Calculated properties

r2SCAN+rVV10 gives the reaction GeH4(g) → GeH3* + H* (dissociative adsorption) at the two atoms of one dimer (bare Si and bare Si) on clean Si(001)-(2×1) under +1.5% biaxial strain (2.44 nm² supercell) a ZPE contribution to the surface reaction barrier Ea, referenced to the adsorbed reactant of -0.03 eV, a zero-point energy correction to the transition-state energy relative to the separated reactants of 0.00 eV, a change in zero-point energy on adsorption, before reaction of 0.03 eV and a change in the product's energy relative to the separated reactants on including ZPE of 0.05 eV.
r2SCAN+rVV10 gives the reaction O-SiH2(NEt2)* + H → O-SiH2(NEtCHMe)* + H2 (hydrogen abstraction by a radical; following O-H* + SiH2(NEt2)2 → O-SiH2(NEt2)* + HNEt2; the grafted Si is bonded to one O of the surface) on α-cristobalite SiO2(101) with 4.9 single silanols per nm² (1.63 nm² cell) a zero-point vibrational energy (ZPVE) correction to the barrier from the adsorbed state of -0.08 eV, a zero-point energy correction to the transition-state energy relative to the separated reactants of -0.06 eV and a ΔZPE (separated reactants → separated products) of -0.11 eV.
r2SCAN+rVV10 predicts that the reaction SiH3CH3(g) → SiH2CH3* + H* (dissociative adsorption) at the two atoms of one dimer (bare Ge and bare Ge) on clean Si(001)-(2×1) (2.36 nm² supercell) has a ZPE contribution to the surface reaction barrier Ea, referenced to the adsorbed reactant of -0.04 eV, a zero-point energy correction to the transition-state energy relative to the separated reactants of -0.02 eV, a change in zero-point energy on adsorption, before reaction of 0.02 eV and a change in the product's energy relative to the separated reactants on including ZPE of 0.03 eV.
r2SCAN+rVV10 gives the reaction SiF4(g) → SiF3* + F* (dissociative adsorption; SiF3 goes to the C atom and F to the Si atom) at two bonded surface atoms (bare Si and bare C) on otherwise hydrogen-covered 4H-SiC(11-20) (1.07 nm² supercell) a ZPE contribution to the surface reaction barrier Ea, referenced to the adsorbed reactant of 0.01 eV, a zero-point energy correction to the transition-state energy relative to the separated reactants of 0.03 eV, a change in zero-point energy on adsorption, before reaction of 0.02 eV and a change in the product's energy relative to the separated reactants on including ZPE of 0.07 eV.